{"formula": "monoclinic Ga7BN8", "sg": "Cm", "case": "missing B atom (V_B)", "xc": "r2SCAN with HSE06 band edges", "emission width at 300 K (electron capture at charge -2) [eV]": 0.49}